r²SCAN+rVV10 with HSE06 band edges gives Mo₅Si₃ (110) [I4/mcm] on a GeTe (112̄0) [R3m] substrate, lattice match 2 (remark: this method failed a lab check: a barrier's change between two metals on one substrate) a φBn of 0.370 eV.